Calculated properties

Calculations on an ordered monolayer of the alcohol C10H5F17O (R-OH → RO* + ½ H2, R = 1H,1H,2H,2H-perfluorodecyl) on bare (111)-oriented copper surface (3.64 molecules per nm², 2 per cell) with BEEF-vdW on rev-vdW-DF2 geometries (remark: this kind of calculation missed its lab check; such changes were mostly too negative) yield a change in work function on coating of 0.89 eV.
With transition-state theory with Eckart tunneling on PW6B95-D3(BJ)//ωB97X-D3(BJ), we obtain for the gas-phase protolysis WCl5 + CH3CH2OH → W(CH3CH2O)Cl4 + HCl (remark: the same calculation in ωB97M-V missed its lab check on rates; overstated, as the saddle lies below the reactants; strong spin-orbit coupling is left out) a log10 of the rate constant in cm³ molecule⁻¹ s⁻¹ (100 °C, high-pressure limit) of -13.5, a log10 of the rate constant in cm³ molecule⁻¹ s⁻¹ (200 °C, high-pressure limit) of -13.7, a log10 of the rate constant in cm³ molecule⁻¹ s⁻¹ (300 °C, high-pressure limit) of -13.8 and a log10 of the rate constant in cm³ molecule⁻¹ s⁻¹ (400 °C, high-pressure limit) of -13.8.
With harmonic transition-state theory on r2SCAN+rVV10//rev-vdW-DF2, we obtain for Si2H6(ad) → 2 SiH3(ad) on Si-terminated NiSi2(111), precovered with 15.6 Si per nm² (1.15 nm² cell) (remark: the same calculation in rev-vdW-DF2 missed its lab check on clean surfaces' barriers) a log10 of the forward rate constant in s⁻¹ (200 °C) of -0.1, a log10 of the forward rate constant in s⁻¹ (300 °C) of 1.9, a log10 of the forward rate constant in s⁻¹ (400 °C) of 3.3 and a log10 of the reaction probability per collision from the gas (300 °C) of -10.6.
Calculations on the (010) 180° domain wall in orthorhombic Pca21 HfO2 (with the tetragonal pattern kept and the polar layers shifted by half a cell, strained across the polar axis by +1.5% along a and 0% along b) with GGA-PBEsol (remark: not checked against measurements) yield a wall energy of 361 mJ/m², a barrier for the whole wall to move one step (with oxygen staying in its cation tetrahedron) of 25.5 mJ/m² and a change in polarization across the wall (with oxygen staying in its cation tetrahedron) of 102.9 μC/cm².
With r²SCAN, we obtain for diffusion of the pair of substitutional Cl and a vacancy on Al sites along the Σ5 (310)[001] symmetric tilt grain boundary in CsCl-type RhAl (remark: not checked against measurements) a segregation energy from the same defect in bulk RhAl (negative if bound) of -2.62 eV.
With r²SCAN, we obtain for a Zn atom (bonded to 4 O; to 5 O without the defect; 2.87 Å from the defect) at interstitial H (charge +1; as a hydroxyl; nearest metals Ga at 2.4 Å, Zn at 2.6 Å, Ga at 2.7 Å, Zn at 2.9 Å and Ga at 3.1 Å) in a-Ga-Zn-O (cation ratio Ga:Zn = 1:1) (remark: not checked against measurements; a learned potential made the glass; without the cell's charged background, about 0.2 eV higher per unit of positive charge; with the core hole its sign may differ) an initial-state Zn 1s binding-energy shift (relative to its element's mean in the defect-free film) of -0.01 eV and an initial-state Zn 1s binding-energy shift (relative to the same atom without the defect) of 0.06 eV.
With rev-vdW-DF2, we obtain for RuOF4* dissociation to RuF4* + O* on H/Ru(0001) with 11.8 H atoms/nm² (1.02 nm² cell) (remark: this method missed its lab check on clean surfaces' barriers) an activation barrier from the adsorbed reactant of 0.36 eV, an energy of the transition state relative to the gas-phase reactant of -2.69 eV and an energy of the transition state less that on the clean surface, both relative to the gas of 1.86 eV.
Calculations on diffusion of the pair of substitutional B and a vacancy on Si sites along the coincidence interface of Si-terminated NiSi2(111) with O-terminated α-quartz SiO2(0001) (matched at 7:4 surface cells, rotated by 19.1°, SiO2 strained by 2.4% and 2.4%) with GGA-PBEsol (remark: the same calculation in r2SCAN missed its lab check; an idealized interface) yield a segregation energy from the same defect in bulk NiSi2 (negative if bound) of -0.76 eV.
Calculations on Al-site Co in AlN (charge -2, spin 1, about C1 symmetry, nucleus: N with 3 Al at 1.81 to 1.82 Å and 1 Co at 2.11 Å, 2.11 Å from the atom with the most spin) with HSE yield an isotropic ¹⁴N hyperfine coupling a of 1.70 MHz, an axial ¹⁴N hyperfine coupling b (A∥ = a + 2b) of 0.62 MHz, a net spin on the atom (in its Voronoi cell) of 0.004 electrons, a net s spin on the atom (in its PAW sphere) of 0.001 electrons and a net p spin on the atom (in its PAW sphere) of 0.001 electrons.
Calculations on the O primary knock-on atom (PKA) in ZnGaInO4 (layered, Ga/Zn-ordered structure, axes b < a < c, bonded to 2 Ga and 2 Zn, 182-atom cell at 0 K, kicked along [0.08 1 0.03], 40° from pointing at a bonded neighbour, on a line that passes 0.6 Å from the O atom 3.2 Å ahead, one trajectory after a recoil of 17.2 eV) with r2SCAN molecular dynamics (remark: may be off, as a trajectory didn't conserve energy well; may depend on the k-points and the cell's size) yield a potential energy over the perfect crystal's (at 312.66 fs) of 10.41 eV and a potential energy over the perfect crystal's (at 470.16 fs) of 9.26 eV.
Calculations on orthorhombic antipolar Hf0.5Zr0.5O2 (space group No. 61, Pbca) containing yttrium on 12.5% and tungsten on 6.25% of its cation sites (stress-free, one quasi-random Hf13Zr13Y4W2O64 cell) with GGA-PBEsol (remark: not checked against measurements) yield an energy relative to the polar Pca21 phase of -5.2 meV per formula unit.
Calculations on an interfacial N dangling bond backed by two Si and one Al, with F added, in Si3N4 on the polar faces of Al0.25Ga0.75N (1.1 Å into the amorphous Si3N4 from interface 1, the metal face, (0001), of Al0.25Ga0.75N against Si3N4) with HISS (remark: one site in one model; a lower structure may be missing; the passivant doesn't stay bonded at the defect; the defect moves or rebonds away from this site; the same calculation in HSE06 missed its lab check) yield a transition level above valence band of Al0.25Ga0.75N (-1/-2) of 2.40 eV.
Calculations on gaseous SiH(CF3) (name: hydrido(trifluoromethyl)silicon) with G0W0@ωB97X-D3(BJ)//ωB97X-D3(BJ) yield a binding energy of occupied level 1 (counted from the highest, with levels of like energy grouped) of 10.2 eV, a binding energy of occupied level 2 (counted from the highest, with levels of like energy grouped) of 12.4 eV, a binding energy of occupied level 3 (counted from the highest, with levels of like energy grouped) of 15.1 eV, a binding energy of occupied level 4 (counted from the highest, with levels of like energy grouped) of 15.7 eV, a binding energy of occupied level 5 (counted from the highest, with levels of like energy grouped) of 16.5 eV and a binding energy of occupied level 6 (counted from the highest, with levels of like energy grouped) of 16.7 eV.
With PBEsol on HSE06 geometries, we obtain for Ge on Zr's site next to Sc on Zr's site in monoclinic ZrO2 (P21/c) (charge 0, spin 1/2, about C1 symmetry, nucleus: Zr with 7 O at 2.04 to 2.32 Å, 3.68 Å from the atom with the most spin) (remark: a lower, rearranged state exists; the isotropic part lacks core polarization) an axial ⁹¹Zr hyperfine coupling b (A∥ = a + 2b) of -1.19 MHz.
Calculations on an O atom (bonded to 1 In, 1 Ga and 1 Zn; 3.70 Å from the defect) at interstitial H (charge -1; as a hydroxyl; nearest metals Zn at 2.5 Å, Zn at 2.6 Å, In at 2.8 Å, Ga at 3.0 Å and In at 3.2 Å) in amorphous 2:1:3 indium-gallium-zinc oxide with HSE06 on r2SCAN geometries (remark: such values missed their lab check; a learned potential made the glass; it may ionize in a larger cell; metals trap two of the electrons, and in HSE06 such forms are almost never as stable as charge +1; includes a lasting rearrangement of the glass) yield a quadrupole coupling C_Q of ¹⁷O of 5.10 MHz.
With G0W0@ωB97X-D3(BJ)//ωB97X-D3(BJ), we obtain for gaseous Te(OiPr)2 (name: diisopropoxotellurium) (remark: not checked against measurements) a binding energy of occupied level 8 (counted from the highest, with levels of like energy grouped) of 14.9 eV, a binding energy of occupied level 9 (counted from the highest, with levels of like energy grouped) of 15.6 eV, a binding energy of occupied level 10 (counted from the highest, with levels of like energy grouped) of 16.6 eV, a binding energy of occupied level 11 (counted from the highest, with levels of like energy grouped) of 18.8 eV, a binding energy of occupied level 12 (counted from the highest, with levels of like energy grouped) of 19.2 eV and a binding energy of occupied level 13 (counted from the highest, with levels of like energy grouped) of 20.2 eV.
With HISS, we obtain for interstitial H near the interface of pseudomorphic Ge on Si(001) (4.1 Å into the Si from interface 1, bonded to 2 Si at charge +1, bonded to 1 Si at charge -1, Fermi level at the VBM of Ge, against H2 molecules) (remark: one site in one model; not checked against measurements) a formation energy (charge 0) of 1.87 eV and a formation energy (charge -1) of 1.77 eV.
With LAK on r2SCAN geometries, we obtain for an O atom (bonded to 2 In and 1 Zn; to 3 In and 1 Zn without the defect; 3.59 Å from the defect) at interstitial H (charge -1; as a hydroxyl; nearest metals In at 2.5 Å, In at 2.6 Å, In at 2.7 Å, In at 2.7 Å and In at 3.0 Å) in amorphous 10:1:1 indium-gallium-zinc oxide (remark: such values missed their lab check; a learned potential made the glass; it may ionize in a larger cell; metals trap two of the electrons, and in HSE06 such forms are almost never as stable as charge +1; includes a lasting rearrangement of the glass) a quadrupole coupling C_Q of ¹⁷O of 1.67 MHz.
With LAK on r2SCAN geometries, we obtain for a Ga atom (bonded to 5 O at 1.87 to 2.11 Å) in a-In-Ga-O (cation ratio In:Ga = 1:1) (defect-free, quenched sample 7) (remark: such values missed their lab check; a learned potential made the glass) a quadrupole coupling C_Q of ⁷¹Ga of -28.4 MHz.
Calculations on Mn on Ce's site in ceria (CeO2) (Fm-3m) with r²SCAN yield a unpaired electrons (charge +3) of 0.0, a unpaired electrons (charge +2) of 1, a unpaired electrons (charge +1) of 2, a unpaired electrons (charge -1) of 4, a local moment on the Mn atom (charge +2, in its PAW sphere) of 0.95 μB and a local moment on the Mn atom (charge +1, in its PAW sphere) of 1.76 μB.
Calculations on a Si atom (bonded to 1 H at 1.70 Å, 3 Si at 2.32 to 2.33 Å and 1 Ge at 2.56 Å; bonded to the added H; 7.7 Å into the Si0.75Ge0.25 from the interface) at interstitial H (charge -1; 8.7 Å into the Si0.75Ge0.25 from the interface) in a stack of Si0.75Ge0.25(001)/SiO2 heterostructure with the Si0.75Ge0.25 epitaxially strained to Si with HSE06 ΔSCF (remark: atoms' shifts narrowly missed their lab check; one small model of the interface; the alloy is an ordered stand-in; the frozen core made Si's shifts 12% too large in test molecules) yield a core-level Si 2p binding-energy shift (relative to the mean line inside the Si0.75Ge0.25 without the defect) of -0.49 eV.
With ωB97M-V/C-PCM//B3LYP-D4, we obtain for aqueous H2O2 oxidation of the Ge–H bond in the SiGe model cluster Ge(SiH3)(OH)2–H (3 further explicit waters, etchant at 1 mol/L, multistep oxidation) (remark: this method missed its lab check; the change with temperature is unreliable; ωB97M-V's barriers for Ge and SiGe are far above those from measured etch rates) a log10 of the Eyring rate per bond in s⁻¹ (80 °C, 1 mol/L of etchant) of -10.5.
With rev-vdW-DF2//r2SCAN+rVV10, we obtain for PH3 adsorbed on fluorinated hexagonal La2O3(0001), with 15.0 F per nm² (coverage 0.83 per nm², intact) (remark: not checked against measurements; one of several forms of this termination; the surface is metastable, as it has a lower form) an adsorption energy (negative if bound) of -0.41 eV.
With HSE, we obtain for Ge-site Cu in cristobalite-like GeSe2 (I-42d) (with the pure elements as reservoirs) (remark: not checked against measurements) a formation energy with Fermi level in mid gap of 1.96 eV, a most stable charge with Fermi level in mid gap of -2 e, a formation energy with Fermi level at valence band top (charge +3) of 1.04 eV, a formation energy with Fermi level at valence band top (charge +1) of 1.60 eV, a formation energy with Fermi level at valence band top (charge 0) of 2.08 eV and a formation energy with Fermi level at valence band top (charge -2) of 4.40 eV.
Calculations on randomly placed Nb atoms on Sc sites in Al3Sc (Pm-3m) (12.0 per 100 lattice sites, or 48% of the Sc sites) with r2SCAN on PBEsol geometries yield a rough share of the projected density of states at the Fermi level (on Sc) of 26 %, a rough share of the projected density of states at the Fermi level (on Al) of 20 % and a rough share of the projected density of states at the Fermi level (on Nb) of 53 %.
With r²SCAN, we obtain for Sb-substituted GaN (P63mc, N-site dopant fraction 1.39%, dopant density 6.1×10²⁰ cm⁻³) (periodic array of neutral dopants, at the undoped r2SCAN lattice, no spin-orbit coupling) (remark: not checked against measurements) a number of free carriers per dopant in the host's bands of 0.00.
Calculations on a near-interface Ge dangling bond backed by three Ge, GeO2 on Ge(001) (0.9 Å into the Ge from interface 1, total charge 0, reaction: Ge• + HCl → Ge-Cl + H) with r2SCAN+rVV10 (remark: one path at one site in one model; an end point may not be fully relaxed; may include a change elsewhere in the stack; not checked against measurements) yield a forward barrier of 1.47 eV, a reverse barrier of 0.26 eV and a reaction energy (final less initial state) of 1.21 eV.
Calculations on the reaction SiHCl3* → SiCl3* + H* on Si-terminated tetragonal MoSi2(112) precovered with 1.8 C6H6 per nm² (1.65 nm² cell) with harmonic transition-state theory on rev-vdW-DF2 (remark: this method missed its lab check on clean surfaces' barriers; any barrier to entering the layer is left out; only an estimate, as no saddle converged; may be too fast, as any rise to the separated fragments isn't counted) yield a log10 of the reaction probability per collision from the gas (300 °C, if the layer doesn't block it) of -2.7.
With r2SCAN ΔSCF, we obtain for B-site Al paired with a N-on-B antisite defect in h-BN (P63/mmc) (at the measured lattice, charge 0, atom: N with 3 N at 1.42 to 1.50 Å, part of the defect) (remark: such values missed their lab check) a core-level N 1s binding-energy shift (relative to the perfect crystal) of 3.30 eV, an initial-state part of the N 1s shift (relative to the perfect crystal) of 3.57 eV and a final-state (screening) part of the N 1s shift (relative to the perfect crystal) of -0.27 eV.
With CCSD(T)//ωB97X-D3(BJ), we obtain for the gas-phase ion-pair formation e⁻ + AlCl2(StBu) → AlCl(StBu)⁺ (rearranged) + Cl⁻ + e⁻ (remark: not checked against measurements) a thermochemical threshold energy at 0 K of 8.13 eV.
Calculations on gaseous RuF2(OH) (name: difluoro(hydroxo)ruthenium) with binary-encounter-Bethe (BEB) theory on Hartree-Fock orbitals with an ωB97M-V threshold (remark: not checked against measurements) yield a total electron-impact ionization cross section at 12 eV of 0.0523 Å², a total electron-impact ionization cross section at 15 eV of 0.275 Å² and a total electron-impact ionization cross section at 20 eV of 1.37 Å².
Calculations on a surface Ti atom (bonded to 10 Si, and to C of the adsorbate; 2.1 Å below the adsorbate-free surface's top heavy atom) beside reacted CF (split into C (on Si and Ti) and F (on Ti)) on clean (001)-oriented C54 TiSi2 surface (coverage 0.64 per nm²) with r2SCAN ΔSCF on r2SCAN+rVV10 geometries (remark: its lab check passed, but had no case like this; the thin slab distorts; the surface is metastable, as it has a lower form; other products may be lower) yield a core-level Ti 2p3/2 binding-energy shift (relative to the substrate's own line) of 0.35 eV, an initial-state part of the Ti 2p3/2 shift (relative to the substrate's own line) of 0.46 eV and a final-state (screening) part of the Ti 2p3/2 shift (relative to the substrate's own line) of -0.11 eV.